Compound  Symmetry  System  Functional  Remark  Formation energy [eV per atom]  expt.
CdMg3O4  C2/m  -  SevenNet-0 (machine-learned potential)  -  -2.25  -
GeBi2S2Te2  R3m  freestanding sheet, 1L  rev-vdW-DF2  doubtful: it includes the strain energy of another functional's geometry  -0.17  -
3R-NbS2  R3m  -  PET-OMat-S (machine-learned potential)  doubtful: it includes the strain energy of another functional's geometry  -1.00  NbS2 (phase not stated): formation enthalpy = -356 kJ/mol, or -1.23 eV/atom (298.15 K)
HfTiN2Cl2  P21/m  -  SevenNet-0+D3(BJ) (machine-learned potential)  -  -1.84  -
GaK3Cl6  Fm-3m  -  PBEsol  -  -1.65  -
PbAl2Mn2Ge  P4mm  -  LDA  -  0.05  -
V3Ta2Si  P63/mmc  -  PET-OMat-S (machine-learned potential)  -  -0.34  -
Ge5Si  Imm2  -  r²SCAN  doubtful: it includes the strain energy of another functional's geometry  0.02  -
TaWN2  Cm  -  r²SCAN  doubtful: it includes the strain energy of another functional's geometry  -0.48  -
chalcopyrite MgGeAs2  -  -  SevenNet-0 (machine-learned potential)  -  -0.29  -
PtSSe  P21/m  -  LDA  -  -0.46  -
CdZnMg2Cl8  P-1  -  r2SCAN+D3(BJ)  doubtful: it includes the strain energy of another functional's geometry  -1.78  -